Calculated properties

Q: What does r2SCAN+rVV10 with HSE06 band edges give for Se-site I (I_Se) in PdSe2 (palladium diselenide) (space group P2_1/c)?
A: The (+/0) thermodynamic transition level above the valence band edge is 0.46 eV, the (+/0) thermodynamic transition level below the conduction band edge is 0.57 eV, the (0/−) thermodynamic transition level above the valence band edge is 0.82 eV and the (0/−) thermodynamic transition level below the conduction band edge is 0.22 eV.

Q: What does r2SCAN+rVV10 with HSE06 band edges give for interstitial In in BiIn3Te6 (space group P21/m)?
A: The (+/0) thermodynamic transition level above the valence band edge is 0.24 eV and the (+/0) thermodynamic transition level below the conduction band edge is 0.00 eV.